[PBEsol] Mg_4 cluster adsorbed on the α-cristobalite SiO₂(101) surface at a coverage of 4.9 single silanols/nm², unreacted with the surface (remark: the same calculation in r2SCAN+rVV10 missed its lab check; may include a change of the surface itself): energy of the heaped or upright form relative to the flat-lying form = -0.84 eV
[r2SCAN+rVV10] polar o-phase (Pca21) Hf₀.₅Zr₀.₅O₂ (111) layer between two grounded Ir (111) contacts, 6 cation planes thick, ordered alloy, fcc Ir strained to fit the film, abrupt single-domain model, polarization counted from cubic fluorite, with 1/2 O removed and 1/2 N added for each outermost cation at its top interface, polarized toward the top interface (remark: not checked against measurements): zero-field OOP polarization of the mid-film geometry (ref. cubic fluorite) = 28.9 μC/cm2, D at the film center = 27.8 μC/cm2, strain normal to the interface at the film's mid-thickness, taking bulk with the same in-plane lattice as zero = 0.0 %, average out-of-plane polar displacement of cations relative to anions in the bulk = 0.17 Å
[r2SCAN+rVV10] Si₃N₄(0001) (β phase) covered by NH₂ at 6.0 per nm² and NH at 6.0 per nm², etch step (*N)2(*NH)Si(NH2) + HF(g) + HF(g) → (*N)2(*NH)SiF + HF(g) + NH3(g) (HF replacing NH2, with a second HF as the proton's relay), 1.50 nm² cell (remark: a proton is already shared or passed in the adsorbed state): ZPE correction to the coadsorption energy of the two reactant molecules before reaction = 0.20 eV
[G₀W₀@r2SCAN + r2SCAN relaxation energies] cubic La2O3 (Ia-3), Nb on La's site, on the 24d site with 6 O neighbours at a mean 2.45 Å (remark: less sure for a partly filled d or f shell; r2SCAN misplaces the host's 4f levels; a charge may not be stable; the host's gap may be too narrow; not converged with the cell's size; not checked against measurements): double donor level (2+/+) above Ev = 4.32 eV, donor level (+/0) above Ev = 4.27 eV
[ωB97M-V//ωB97X-D3(BJ)] Co(acac)2(g) + CH₃(g) → Co(CH₃C(O)CHC(CH₂)O)(acac)(g) + CH₄(g), acac: acetylacetonate: Eckart transmission coefficient for the highest-energy transition state at 100 °C = 7.2, Eckart transmission coefficient for the highest-energy transition state at 200 °C = 3.2, Eckart transmission coefficient for the highest-energy transition state at 300 °C = 2.2, Eckart transmission coefficient for the highest-energy transition state at 400 °C = 1.7
[LAK on r2SCAN geometries] amorphous In-Ga-Zn oxide (In:Ga:Zn = 1:3:2), O atom (bonded to 3 Ga; 3.50 Å from the defect) at an O vacancy (charge +2; the missing O was bonded to 1 In, 2 Ga and 1 Zn; nearest metals In at 2.1 Å, Zn at 2.3 Å, Ga at 2.4 Å, Ga at 2.4 Å and In at 2.8 Å) (remark: such values missed their lab check; a learned potential made the glass): ¹⁷O QCC (C_Q) = 4.52 MHz
[PBEsol ΔSCF on r2SCAN+rVV10 geometries] bare AlN(10-10), surface Al atom (bonded to 3 N, and to N of the adsorbate; level with the adsorbate-free surface's top heavy atom) beside intact adsorbed Hf(NMe2)4, coverage 0.59 per nm² (remark: its lab check passed, but had no case like this; partly dissociated, with a bond stretched by over 18%; its calibration, in a metal, may not carry over): Al 2p3/2 binding energy (referenced to the vacuum level of the adsorbate-free surface, calibrated to one measured line) = 78.01 eV
[HSE06 ΔSCF] Al2O3 on In0.5Ga0.5As(110), Al atom (bonded to 1 F at 1.74 Å and 4 O at 1.82 to 1.89 Å; bonded to the added F; 2.4 Å into the amorphous Al2O3 from the interface) at an As dangling bond (backed by two Ga and one In) with added F (charge 0; 0.3 Å into the amorphous Al2O3 from the interface) in a stack (remark: atoms' shifts narrowly missed their lab check; one small model of the interface; the alloy is an ordered stand-in; the passivant doesn't stay bonded at the defect; the defect has rebonded away from its first site; the frozen core made Al's shifts 12% off in test molecules): defect-induced shift in the Al 2p binding energy of the same atom = -0.56 eV
[HSE06] beta-SiC, Mg dopant on a Si site, 3C polytype, charge +1, spin 3/2, about Td symmetry, nucleus: C with 4 Si at 1.88 to 1.89 Å, 5.97 Å from the atom with the most spin, mean of 12 alike: principal ¹³C hyperfine coupling constant of smallest magnitude = 0.06 MHz, middle principal component of the carbon-13 HFC tensor (ordered by magnitude) = 0.12 MHz, ¹³C hyperfine principal value Azz (largest in magnitude) = 1.32 MHz, core spin-polarisation contribution to the ¹³C Fermi contact term = -0.43 MHz
[r2SCAN] Pt at the (11-21)[1-100] symmetric tilt grain boundary in hcp Ru, substituting for Ru 0.7 Å from the boundary plane, one solute atom per 0.84 nm² (remark: this method missed its lab check): segregation energy ΔE_seg from a bulk Ru substitutional site (negative if bound) = -0.13 eV
[r2SCAN+rVV10] free-standing (1̄11) slab of monoclinic (P21/c) Hf₀.₅Zr₀.₅O₂ with 6 cation layers, Hf and Zr in alternate planes, with 2 H2O taken up on each face, doped with 1 La for Hf and 1 interstitial H per 44 Å² cell, dopants in the second cation layer at the face with the higher vacuum level before doping (remark: not checked against measurements; sensitive to the arrangement of H): mean doping-induced bond-vector change in cation layer 1 from the face with the higher pre-doping vacuum level = 0.09 Å, mean doping-induced bond-vector change in cation layer 2 from the face with the higher pre-doping vacuum level = 0.22 Å, mean doping-induced bond-vector change in cation layer 3 from the face with the higher pre-doping vacuum level = 0.09 Å, mean doping-induced bond-vector change in cation layer 4 from the face with the higher pre-doping vacuum level = 0.02 Å, mean doping-induced bond-vector change in cation layer 5 from the face with the higher pre-doping vacuum level = 0.01 Å, mean doping-induced bond-vector change in cation layer 6 from the face with the higher pre-doping vacuum level = 0.01 Å
[HSE06] rutile GeO₂ (P4₂/mnm), Ga dopant on a Ge site paired with an As dopant on a Ge site, in its lowest form at each charge (remark: not checked against measurements): relaxation volume of the defect with charge 0 = 1.5 Å3, strain derivative of the formation energy in charge state 0 under tensile biaxial strain in the (001) plane = -28 meV/%, formation energy change per unit tensile strain under [100] uniaxial stress, defect charge 0 = -8 meV/%
[LAK + Landauer transport] N at the Σ3(112)[11̄0] symmetric tilt GB in fcc Ir, interstitial, 1.38 solute atoms per nm² (remark: the same calculation in r2SCAN missed its lab check on pure metals' clean boundaries; may not be converged): additional specific resistance due to the solute = -0.068 fΩ m², specific resistance = 0.535 fΩ m², R̄ = 51.2 %, G/A (Landauer) = 0.9567 ×10¹⁵ S/m²
[HSE06 on r2SCAN+rVV10 geometries] monoclinic (P21/c) Hf0.5Zr0.5O2 with Ba on 6.25% of the cation sites and compensating vacancies on 3.12% of the O sites, clamped to the polar phase's (001) plane at -2% biaxial strain, in its own lowest orientation, one quasi-random Hf15Zr15Ba2O62 cell (remark: not checked against measurements): offset of the highest occupied level from that of the polar Pca2_1 film, aligned at the anions = -0.11 eV, conduction band minimum relative to that of the polar Pca21 film (aligned at the anions) = -0.05 eV
[HISS] N_O near the a-SiO₂/a-InGaZnO₄ interface (model 2), 1.5 Å into the amorphous InGaZnO4 from interface 1 (remark: one site in one model; a metastable level in HSE06; a nearby site is lower; a lower state of another sort isn't counted; includes a wider rearrangement of the stack; an unsure charge correction; the same calculation in HSE06 missed its lab check): (+3/+2) charge transition level above the VBM of amorphous InGaZnO₄ = 1.62 eV
[r2SCAN] an O vacancy with added F near the interface of amorphous Al2O3 on amorphous SiO2, 2.6 Å into the amorphous Al2O3 from interface 1 (remark: one site in one model; a metastable level in HSE06; the glass itself may hold the carrier; includes a wider rearrangement of the stack; the same calculation in HSE06 missed its lab check): (0/-1) charge transition level above the VBM of amorphous Al₂O₃ = 3.50 eV